Calculations on hexagonal FeNiAs (P-62m, No. 189) (spins up-up-down) with PBEsol+SOC yield a net moment of 0.14 μB/atom.
With PET-OMat-S (machine-learned potential), we obtain for WCo2 (Fd-3m) an energy of formation of 0.02 eV/atom.
With PBEsol, we obtain for HgSbAs (P3m1) a density of states within about 0.2 eV of the Fermi level of 0.322 states/eV per atom, a mean Fermi velocity of 8.790 10⁵ m/s, a shear modulus (Hill average) of 17.38 GPa, a Young's modulus (Hill average) of 45.64 GPa, an elastic constant C11 of 78.74 GPa and an elastic constant C12 of 20.58 GPa.
Calculations on MgCd2SnO4 (Imm2) (at 15 GPa) with BEEF-vdW yield a density of states within about 0.2 eV of the Fermi level of 0.106 states/eV per atom.
Calculations on monoclinic In2Ga4TeS3Se2 (Cm, No. 8) (+1.5% shear strain between [010] and [001]) with HSE06+D3 yield a mean distance to the nearest neighbour of 2.444 Å, a shortest distance from S to its first shell of neighbours of 2.342 Å and a longest distance from S to its first shell of neighbours of 2.543 Å.
With MACE-MPA-0 (machine-learned potential), we obtain for triclinic Pb2Cd2SnSe5 (P-1, No. 2) (P-1 order with 60% unlike pairs) an energy of formation of -0.51 eV/atom.
Calculations on monoclinic Ga6As3Sb2Bi (C2/m, No. 12) with SevenNet-0 (machine-learned potential) yield a lowest optical phonon at the zone centre (negative if imaginary) of -25.38 cm⁻¹.
With r2SCAN, we obtain for tetragonal CaAu2Sn7 (I4/mmm, No. 139) (+2.25% uniaxial strain along [001], other dimensions held) a density of states within about 0.2 eV of the Fermi level of 0.404 states/eV per atom and a uniaxial stress, positive in tension of 1.690 GPa.
With PBEsol, we obtain for tetragonal CrPt4NiP (P4/mmm, No. 123) a net moment of 0.44 μB/atom.
With r²SCAN+SOC, we obtain for cubic PbTe (Pm-3m, No. 221) (at 4.5 GPa) a density of states within about 0.2 eV of the Fermi level of 0.662 states/eV per atom and a mean Fermi velocity of 5.969 10⁵ m/s.
Calculations on KCaTa2O6 (Cmmm) with r2SCAN yield a density of 7.024 g/cm³, a mean distance to the nearest neighbour of 2.136 Å, a lattice constant a of 7.936 Å, a lattice constant b of 8.006 Å, a lattice constant c of 3.997 Å and a mean distance from the Ta site to its 6 nearest neighbours of 2.002 Å.
Calculations on tetragonal SrAu2P2 (I4/mmm, No. 139) with PET-OMat-S (machine-learned potential) yield a volume of 20.6 Å³/atom.
With SevenNet-0 (machine-learned potential), we obtain for triclinic SrCaCo4Al4N8 (P1, No. 1) an energy of formation of -0.61 eV/atom.
With r²SCAN+D3(BJ), we obtain for monoclinic VSeS (Pm, No. 6) (spins alternating (001) planes) a net moment of 0.01 μB/atom.
Calculations on orthorhombic Ta2OsIr2NiZn2 (C222, No. 21) with MVS yield a density of states within about 0.4 eV of the Fermi level of 0.403 states/eV per atom.
Calculations on Zr4Pd5In (P4/mmm) (+2% uniaxial strain along [110], other dimensions held) with HSE06 yield a density of states within about 0.2 eV of the Fermi level of 0.653 states/eV per atom, an energy relative to the unstrained cell of 4.108 meV/atom and a uniaxial stress, positive in tension of 3.512 GPa.